Calculated properties

An O atom (bonded to 3 Ga at 1.82 to 1.94 Å) in amorphous indium gallium oxide with an atomic In:Ga ratio of 1:5 (quenched sample no. 4, free of defects) was studied in r2SCAN meta-GGA (remark: such values missed their lab check; a learned potential made the glass), where its NQCC C_Q for ¹⁷O equals 4.25 MHz and its ηQ equals 0.57.

The N–Ga complex (NAs–GaAs) in gallium monoarsenide (GaAs) (charge 0, spin 1, about Cs symmetry, nucleus: N with 4 Ga at 2.04 to 2.06 Å, part of the defect, 3.96 Å from the atom with the most spin) was studied in HSE06 hybrid DFT (remark: the ground state is unsure), where its isotropic ¹⁴N hfcc equals -0.81 MHz, its ¹⁴N dipolar HFCC A_dip (A∥ = A_iso + 2A_dip) equals -0.11 MHz, its ¹⁴N NQCC equals -0.49 MHz, its quadrupolar asymmetry parameter ηQ equals 0.32, its ∫(ρ↑ − ρ↓) dV over the atom's Voronoi cell equals -0.003 electrons and its s-projected spin magnetization within the atom's PAW sphere equals -0.001 electrons.

The 18 O atoms (those within 4 Å of the defect) at an O vacancy with one H 3.7 Å away (charge -1; as H on metal; the missing O was bonded to 1 In, 1 Ga and 2 Zn; the metals nearest to the vacant site are Ga at 1.2 Å, Ga at 1.7 Å, Ga at 2.8 Å, Zn at 3.0 Å and In at 3.3 Å) in amorphous InGaZnO4 (cooled at 3 K/ps) was studied in r2SCAN meta-GGA (remark: not checked against measurements; a learned potential made the glass; it may ionize in a larger cell; metals trap two of the electrons, and in HSE06 such forms are almost never as stable as charge +1; without the cell's charged background, about 0.2 eV higher per unit of positive charge), where its mean initial-state ΔEB(O 1s) relative to the same atoms with no defect equals -0.11 eV.

Within LDA + Kubo-Greenwood on PBEsol geometries, antisite disorder in Al3Ti (I4/mmm) (D022 structure, long-range order parameter 0.89, where 1 is ordered and 0 random, begun with parallel moments, atoms at rest, averaged over directions) (remark: not checked against measurements; relaxed without spin) is found to have a ρ0↑ (↑ = spin parallel to the starting moments) of 210 uOhm cm and a ρ0↓ (↓ = spin antiparallel to the starting moments) of 210 uOhm cm.

Within r2SCAN+rVV10, polar Pca2₁ Hf0.5Zr0.5O2 containing Na on 6.25% of cation sites together with compensating O-site vacancies on 4.69% of O sites (unstressed, disorder represented by a single Hf15Zr15Na2O61 quasirandom cell) (remark: not checked against measurements) is found to have a mean optical dielectric constant of 4.70.

Within r2SCAN meta-GGA, an Ca atom dissolved interstitially in amorphous La2O3 (charge state +2, ground-state site in each structural model, averaged over models) (remark: this method missed its lab check; a learned potential made the glass) is found to have a shortest Ca–X distance (X = any atom) of 2.23 angstrom.

Within PBEsol on HSE06 geometries, a substitutional Li impurity at the Ga site (LiGa) in beta-gallium sesquioxide (charge -1, spin 1/2, on the Ga site with 4 O at a mean 1.84 Å, about Cs symmetry, nucleus: Ga with 4 O at 1.78 to 1.88 Å, 3.48 Å from the atom with the most spin, mean of 2 alike) (remark: the sign means little, as η is near 1) is found to have a ⁶⁹Ga quadrupole coupling constant of 21.6 MHz.

Within rev-vdW-DF2//r2SCAN+rVV10, the removal of one surface atom as NH3(g) on GaN(10-10) with one OH on each top Ga and one H on each top N, after adsorption of 6.1 HF per nm² (0.99 nm² supercell) (remark: not checked against measurements; a rebuilt layer, which a real surface needn't reach; an upper bound) is found to have an energy of removal at the most favourable site found, using surface ligands where any are needed of 1.14 eV.